Simulation summary

| Compound | Symmetry | Method | Atomic volume [A^3/atom] |
|---|---|---|---|
| SrSe3 | P4/n, no. 85 | r2SCAN+rVV10 | 25.7 |